Formula; Symmetry; Case; Functional; Remark; Result
GeIrTi; F-43m, no. 216; -; r2SCAN; -; "near-Fermi-level density of states (DOS, window half-width ≈ 0.2 eV) 1.425 states/eV per atom; average Fermi velocity 2.346 10⁵ m/s; directionally averaged bare plasma frequency 3.942 eV; orientationally averaged ρλ figure of merit 8.800 10⁻¹⁶ Ω m²"
HfPdTiZr; P4mm, no. 99; -; SOGGA11; -; formation energy from the elements -0.34 eV per atom
As3BGa4Sb2; R3m, no. 160; -; PBEsol; -; bulk modulus B_0 65 GPa
zincblende zinc telluride; -; sheared by +3% between the [001] and [110] axes; PBEsol+U; -; lowest optical phonon frequency at Γ (imaginary shown as negative) 179.4 cm⁻¹
Sc5In; P-62m; -; r2SCAN; -; "e-ph resistivity at 300 K (I ∥ ab) 177.5 micro-ohm cm; 300 K lattice-scattering resistivity along c 79.66 micro-ohm cm; EPC constant λ 0.517; electronic mean free path ℓ at 300 K 1.741 nm"
AlAu2Zr; P6_3/mmc, no. 194; -; PBEsol; -; "near-Fermi-level density of states (DOS, window half-width ≈ 0.2 eV) 0.493 states/eV per atom; G_VRH 56.75 GPa; Young's modulus (Voigt–Reuss–Hill average) 151.5 GPa; elastic constant C11 223.2 GPa; elastic constant C12 126.5 GPa; elastic constant C13 106.8 GPa"
ZnNiP; I4/mmm; -; r2SCAN; -; ρ_0λ along c 42.35 10⁻¹⁶ Ω m²
La2Si3; Imm2, no. 44; -; r2SCAN-L; -; average volume per atom 24.9 A^3/atom
BaFeLa2; R3m, no. 160; -; PBEsol; -; average volume per atom 33.5 A^3/atom
Cd2MgO3SZn; Pm, no. 6; [010] axis strained uniaxially by +1.6%; HSE06; -; lowest optical phonon frequency at Γ (imaginary shown as negative) 68.10 cm⁻¹
lanthanum oxyselenide (La2O2Se); I4/mmm, no. 139; -0.5% equibiaxial strain in (001); PBEsol; -; calculated energy band gap 2.48 eV
AsO2SY; P3m1, no. 156; -; PBEsol; without LO-TO splitting; highest-frequency Γ mode without LO–TO splitting 455 cm⁻¹
F6NiW; R-3, no. 148; -; r2SCAN+SOC; -; "maximum site-projected spin moment 1.687 μ_B; largest magnitude of the atomic orbital moment μ_L 0.242 μ_B"
SrYScTe4; P2/m; +0.8% biaxial strain in the (001) plane; PET-OMAD-S (machine-learned potential); -; lowest optical phonon frequency at Γ (imaginary shown as negative) 46.18 cm⁻¹
NbTiZn2; P4/mmm, no. 123; [100] axis strained uniaxially by +1%; SCAN; -; "near-Fermi-level density of states (DOS, window half-width ≈ 0.2 eV) 0.605 states/eV per atom; average Fermi velocity 4.248 10⁵ m/s"
Cd3SeC3; P-6m2; -; r2SCAN; -; near-Fermi-level density of states (DOS, window half-width ≈ 0.2 eV) 0.302 states/eV per atom